* Nb1 S4 W1 (Pm), two-dimensional crystal, 1 ML: PBE+D3(BJ) E_vac − EF 5.9 eV